DFT results

Within r2SCAN on HSE06 geometries, a pair made of Zr-site Hf and Zr-site Nb (Hf_Zr–Nb_Zr) in m-ZrO2 (charge -1, spin 1, about C1 symmetry, nucleus: O with 3 Zr at 2.15 to 2.23 Å and 1 Nb at 2.28 Å, 2.28 Å from the atom with the most spin) (remark: in a test radical the isotropic part was over 25% off the all-electron value) is found to have a Fermi contact hyperfine coupling a_iso of ¹⁷O of -1.64 MHz and an electron–nuclear dipolar coupling constant T for ¹⁷O (A∥ = A_iso + 2T) of 1.38 MHz.
a near-interfacial V_Ge center in a GeO2-on-Ge(001) stack (0.9 Å into the Ge from interface 1, at a site bonded to 2 Ge + 2 O) was studied in HISS (remark: one site in one model; includes a wider rearrangement of the stack; the carrier is trapped on other atoms nearby; not converged with the cell's size; the same calculation in HSE06 missed its lab check), where its disproportionation energy U_eff for 2 D^q → D^(q+1) + D^(q−1), q = -2 equals 0.58 eV.
Within r2SCAN+rVV10, single Nb adatom on suspended graphene with a 555-777 divacancy (3 pentagons, 3 heptagons) (in its adsorbed configuration) is found to have a Bader charge of Nb of 1.29 e, a Hirshfeld spin population of Nb, N↑ − N↓ of 1.40 μB, a N↑ − N↓ of 1 μB and a shortest Nb-C distance of 2.24 Å.
A Si atom (in ClSi; bonded to Cl, and to 4 W of the surface) of reacted SiCl2 (split into ClSi (on W) and Cl (on W)) on bare W(110) slab (surface coverage 0.88 nm⁻²) was studied in RPBE ΔSCF on r2SCAN+rVV10 geometries (remark: not checked against measurements; other products may be lower), where its Si 2p3/2 BE shift from Si with 2 bonded Cl neighbors in SiCl2 vapor (WF of the adsorbate-free surface added) equals -5.05 eV.
A pair made of Hf-site Ti and a Si vacancy defect (Ti_Hf–Vac_Si) in hafnon (HfSiO4) (charge -3, spin 1/2, about Cs symmetry, nucleus: O with 2 Hf at 2.05 to 2.12 Å and 1 O at 2.21 Å, with the most spin) was studied in HSE, where its Fermi contact hyperfine coupling a_iso of ¹⁷O equals -65.1 MHz, its electron–nuclear dipolar coupling constant T for ¹⁷O (A∥ = A_iso + 2T) equals -131 MHz, its eQV_zz/h at the ¹⁷O nucleus equals -14.7 MHz, its electric field gradient asymmetry parameter equals 0.27, its ∫(ρ↑ − ρ↓) dV over the atom's Voronoi cell equals 0.868 electrons and its s-orbital spin population in the atom's PAW sphere equals 0.015 electrons.
Within optB88-vdW//rev-vdW-DF2, the reaction Ir(cod)(Cp)* → Ir(cyclo[CCH2CH2CHCHCH2CH2CH])(Cp)* + H* on Ir(211) precovered with 1.6 (Cp) per nm² (1.82 nm² cell, cod: 1,5-cyclooctadiene) (remark: the same calculation in rev-vdW-DF2 missed its lab check on clean surfaces' barriers; the barrier may be far too high, as the path may not begin at the reactant's lowest pose; the clean surface was searched harder than the layer) is found to have a ΔETS relative to the clean surface (gas-phase reference for both) of 0.63 eV.
Within r2SCAN with half a core hole, an O atom (of a hydroxyl; neighbours Zn at 1.97 Å (which has 4 O), Zn at 2.04 Å (4 O), Zn at 2.12 Å (5 O); H at 0.987 Å; 0.99 Å from the defect) at interstitial H (charge +1; as a hydroxyl; nearest metals Zn at 2.4 Å, Zn at 2.4 Å, Zn at 2.5 Å, Zn at 2.5 Å and Zn at 2.7 Å) in amorphous gallium-zinc oxide (1:5 Ga:Zn) (broadened by 1 eV, energy scale aligned to the experimental peak of ZnO) (remark: not checked against measurements; a learned potential made the glass) is found to have a peak absorption cross section at the oxygen K edge (1st peak out of 3) of 1.34 Mb, an O K-edge XAS peak cross-section (peak 2 of 3) of 1.32 Mb and an O K-edge absorption cross section at the 3rd of 3 peaks of 0.47 Mb.
The band of the Si-Si stretch of SiH2 bonded to two Si (mixed with the Si-Si stretch of SiH3 bonded to Si; one mode per cell) at the reacting site after the step Si2H6(g) → Si2H5* + H* (at two neighbouring top atoms (bare Si and bare Si)) on otherwise H-terminated Si(111) (1.2 nm² per periodic cell) was studied in rev-vdW-DF2 (remark: not checked against measurements; the product may have lower forms), where its IIR per cell (E ⊥ surface) equals 0.1 km/mol.
Within HSE, Al on In's site next to N on O's site in bixbyite In2O3 (Ia-3) (charge 0, spin 1/2, on the In site with 6 O at a mean 2.18 Å, about C1 symmetry, nucleus: O with 4 In at 2.16 to 2.24 Å, 2.97 Å from the atom with the most spin) is found to have a Fermi contact hyperfine coupling a_iso of ¹⁷O of -3.94 MHz, an electron–nuclear dipolar coupling constant T for ¹⁷O (A∥ = A_iso + 2T) of -4.56 MHz, an eQV_zz/h at the ¹⁷O nucleus of 2.11 MHz, an electric field gradient asymmetry parameter of 0.60, a ∫(ρ↑ − ρ↓) dV over the atom's Voronoi cell of 0.023 electrons and a s-orbital spin population in the atom's PAW sphere of 0.001 electrons.
The reaction CH3* + H* → CH4(g) (recombinative desorption) at two neighbouring top atoms (C-CH3 and C-H) on diamond(111) that is otherwise H-covered (A_cell = 0.88 nm²) was studied in r2SCAN+rVV10 (remark: this method missed its lab check on barriers; a spin crossing wasn't calculated; a structure isn't fully relaxed), where its reverse barrier height measured from the adsorbed product state equals 0.62 eV.
Within r²SCAN, a Si dangling bond (backed by two Si and one Ge) near the interface of SiO2 on Si0.75Ge0.25(110) strained to Si (0.8 Å into the Si0.75Ge0.25 from interface 2, total charge +1, reaction: Si-H + H in a bond of the channel → bare Si + H2) (remark: one path at one site in one model; the reactants have a lower arrangement; only H's modes are counted; the same calculation in HSE06 missed its lab check) is found to have a ZPE correction to Ea,fwd with ordinary hydrogen (protium) of -0.084 eV, a ΔZPE of the forward barrier for D of -0.059 eV, a zero-point contribution to the barrier of the back reaction with hydrogen of -0.046 eV, a zero-point contribution to the barrier of the back reaction with deuterium of -0.033 eV, a reaction ZPE change, products minus reactants, with ¹H of -0.037 eV and a ZPE correction to the reaction energy (D) of -0.026 eV.
Within r²SCAN, an O atom (bonded to 1 In and 2 Ga at 1.85 to 2.08 Å) in amorphous indium gallium zinc oxide with an atomic ratio of In:Ga:Zn = 1:2:1 (defect-free, melt-quenched sample 5) (remark: such values missed their lab check; a learned potential made the glass) is found to have a ¹⁷O quadrupolar coupling constant C_Q of 6.37 MHz and a quadrupolar asymmetry parameter ηQ of 0.53.
Within rev-vdW-DF2, the band of the antisymmetric N-C stretch of CH3 bonded to N (mixed with the rock of CH3 bonded to N; the higher in wavenumber of 2 such; 2 modes per cell) at the reacting site after the step O-Mo(NMe2)3* → O-MoH(NMe2)2* + MeN=CH2 (earlier: Mo(NMe2)4 binds at O-H and loses NMe2 as HNMe2) on OH-terminated α-cristobalite SiO2(101) with 4.9 single Si-OH groups per nm² (1.6 nm² per periodic cell) (remark: such values missed their lab check in r2SCAN+rVV10; the product may have lower forms) is found to have a harmonic vibrational frequency (intensity-weighted average) of 1149 cm^-1.
interstitial H in amorphous Ga-Zn oxide (Ga:Zn = 5:1) (174-atom sample no. 2) was studied in DD-PBE0 + transition-state theory with r2SCAN prefactors (remark: a learned potential made the glass; the activation energy is too high, to judge by measurements), where its log₁₀(D / cm² s⁻¹) at 100 °C for EF = E_CBM, including trapping at q = -1 equals -28.5, its log₁₀(D / cm² s⁻¹) at 200 °C for EF = E_CBM, including trapping at q = -1 equals -22.8, its log₁₀(D / cm² s⁻¹) at 300 °C for EF = E_CBM, including trapping at q = -1 equals -19.2 and its log₁₀(D / cm² s⁻¹) at 400 °C for EF = E_CBM, including trapping at q = -1 equals -16.6.
gaseous SeMe(tBu) (name: (tert-butyl)(methyl)selenium) was studied in B2GP-PLYP-D3(BJ)//ωB97X-D3(BJ) (remark: not checked against measurements), where its IE_ad equals 7.91 eV.
Within r²SCAN, a pair made of Si-site As and a Si vacancy defect (As_Si–Vac_Si) in 4H-SiC (P63mc) (hexagonal and quasi-cubic Si sites, net spin 1 μB at charge -2 and 0 μB at charge -3, metastable configuration at charge -2) (remark: this method missed its lab check) is found to have a (3−/2−) triple acceptor level above the valence band of 2.37 eV and a (3−/2−) triple acceptor level below the conduction band of 0.23 eV.
octafluorocyclobutane adsorbed on fluorinated rutile SnO2(110), with 4.7 terminal F and 4.7 bridging F per nm² (molecular adsorption, coverage 0.78 nm⁻²) was studied in r2SCAN+rVV10, where its distortion energy of the surface on adsorption equals 0.02 eV, its adsorbate preparation energy equals 0.02 eV, its E_int between the deformed adsorbate and surface equals -0.55 eV and its non-local dispersion part of the adsorption energy equals -0.39 eV.
Within r2SCAN molecular dynamics, the recoil ejection of H from the surface of (110)-oriented molybdenum with 14.3 × 10¹⁴ hydrogen atoms/cm² added to its bare surface (outward normal impulse on an outermost hydrogen atom bound to the surface via 3 molybdenum neighbors, recoil energy 3.303 eV, one trajectory in a 0.84 nm² simulation cell at 0 K) is found to have a F_restoring on H at t = 2.2 fs of 1.78 eV/Å, a F_restoring on H at t = 4.77 fs of 2.07 eV/Å, a F_restoring on H at t = 8.28 fs of 1.68 eV/Å, a F_restoring on H at t = 12.55 fs of 0.57 eV/Å and a F_restoring on H at t = 21.03 fs of 0.19 eV/Å.
Within r²SCAN, an O atom (bonded to 3 Ga; 3.33 Å from the defect) at an O vacancy holding one H (charge +1; as H on metal; the missing O was bonded to 3 Ga; nearest metals Ga at 1.8 Å, Ga at 1.9 Å, Ga at 2.2 Å, Ga at 3.6 Å and Ga at 3.8 Å) in amorphous indium-gallium oxide (1:5 In:Ga) (remark: not checked against measurements; a learned potential made the glass; without the cell's charged background, about 0.2 eV higher per unit of positive charge; with the core hole its sign may differ) is found to have an initial-state contribution to the O 1s binding energy shift from the average over O atoms in the defect-free film of 0.32 eV and an O 1s binding energy shift without final-state effects, relative to the same atom in the absence of the defect of 0.04 eV.
Within r2SCAN ΔSCF on r2SCAN+rVV10 geometries, an O atom (in CO; bonded to C; O-C 1.18 Å) of reacted Cr(CO)6 (split into C4CrO4 (on Rh) and 2 × CO (on Rh)) on bare Rh(111) slab (surface coverage 1.01 nm⁻²) (remark: not checked against measurements; other products may be lower) is found to have an O 1s binding energy shift relative to O bonded to C in gas-phase Cr(CO)6 (work function of the adsorbate-free surface added) of -4.43 eV, an O 1s BE shift, initial-state part (adsorbate-free surface WF added, reference: O bonded to C in gas-phase Cr(CO)6) of -1.36 eV and an electronic relaxation part of the work-function-corrected oxygen 1s XPS shift vs. O attached to C in Cr(CO)6 vapour (Φ of the adsorbate-free surface added) of -3.07 eV.
B-site Ba (Ba_B) in zinc-blende BP (F-43m) was studied in DD-RSH-CAM (remark: a charge may not be stable; a further charge may be stable; this method missed its lab check), where its upper limit of the stable charge-state range equals 1 e.
Ge on C's site in Ta2AlC (P63/mmc) was studied in optB86b-vdW on r2SCAN geometries (remark: not checked against measurements), where its solution energy of Ge relative to bulk Ge and diamond equals 4.89 eV.
Within r2SCAN+rVV10, the etch step (*N)SiF3 + HF(g) + H2O(g) → *NH + H2O(g) + SiF4(g) (HF breaking the last Si-N back bond, with H2O as the proton's relay; once the site has reacted with 2 HF) on non-crystalline Si3N4 with surface concentrations [NH2] = 4.3 nm⁻² and [NH] = 4.3 nm⁻² (scission of the 1.67 Å bond at the Si with starting bonds Si-F 1.58, 1.58, 1.58 Å and Si-N 1.67 Å, in-plane cell area 1.16 nm²) (remark: its edge-sharing tetrahedra may be unusually reactive; one patch of a glass that a learned potential made; one site of one small amorphous model; the surface is metastable, as it has a lower form) is found to have a newly formed N–H bond distance in the product state of 1.01 Å.
In4NiCa (Cmcm) (J ∥ [100] on (010), single crystal, Fuchs-Sondheimer-type diffuse surfaces with p = 0) was studied in r2SCAN + a Boltzmann size-effect model (remark: not checked against measurements; its bulk resistivity comes from a calculation that missed its lab check), where its line resistivity at 295 K (5 nm CD, aspect ratio 1) equals 31.7 micro-ohm cm, its line resistivity at 295 K (10 nm CD, aspect ratio 1) equals 20.5 micro-ohm cm and its line resistivity at 295 K (20 nm CD, aspect ratio 1) equals 14.9 micro-ohm cm.